Computed values

When Cd3Ag5Zn8 (Pm-3m) is calculated with vdW-DF2 (remark: doubtful: it includes the strain energy of another functional's geometry), the energy of mixing from AgZn and CdZn in the Pm-3m structure is 2.430 meV/atom.